{"compound": "Y3RhZn2", "space_group": "P4/mmm", "method": "MACE-MPA-0 (machine-learned potential)", "atomic volume [Å³ per atom]": 22.0}